rev-vdW-DF2 gives an ordered monolayer of the phosphonic acid C11H23O3P (R-PO(OH)2 → RPO3H* + ½ H2, R = undec-10-enyl) on bare Co(0001) surface (3.17 × 10¹⁴ molecules/cm², 1 per cell) (remark: not checked against measurements; uncertain by about 0.2 μB) a spin moment change Δms of the FM slab on coating of 0.1 μB per molecule.